Calculated properties

[PBE0-D3(BJ)] gaseous Ru(acac)2(CO)2, acac: acetylacetonato: shortest Ru-O distance (centre to ligand) = 2.045 Å, longest Ru-O distance (centre to ligand) = 2.058 Å, Ru-C distance (centre to ligand) = 1.863 Å, intrinsic atomic orbital charge on the central Ru = 0.92 e, Bader charge on the central Ru = 1.40 e
[ωB97X-D3(BJ)] gaseous RuO(OH), name: hydroxooxoruthenium (remark: a ground state's spin is unsure): shortest Ru-O distance (center to ligand) = 1.618 Å, longest Ru-O distance (center to ligand) = 1.825 Å, O-Ru-O angle = 159 degrees
[ωB97X-D3(BJ)] gaseous RuO3⁻, doublet, anion of: ruthenium trioxide: shortest Ru-O distance (center to ligand) = 1.680 Å, longest Ru-O distance (center to ligand) = 1.716 Å, smallest O-Ru-O angle = 112 degrees, largest O-Ru-O angle = 124 degrees